compound	symmetry	method	remark	result
W2Ru3Al3	No. 187	HSE	doubtful	average DOS within approximately ±0.2 eV of the Fermi level 0.465 states/eV per atom
KLiTa2O6	No. 25	GGA-PBEsol	-	average electron effective mass 0.46 mₑ